First-principles data

When the reaction Ta(cyclo[CCHCHCHCH])* → Ta* + cyclo[CCHCHCHCH]* on N-terminated ε-TaN(10-11) is calculated with rev-vdW-DF2 (remark: a much lower path may exist), the d(Ta–C) at the transition state for the bond being cleaved is 3.62 angstrom, the transition-state imaginary-mode wavenumber with immobile slab atoms, sign dropped is 29 cm^-1, the net charge on the adsorbate at the saddle point (Bader partitioning) is -0.07 e and the zero-point energy correction to the forward activation energy is -0.05 eV.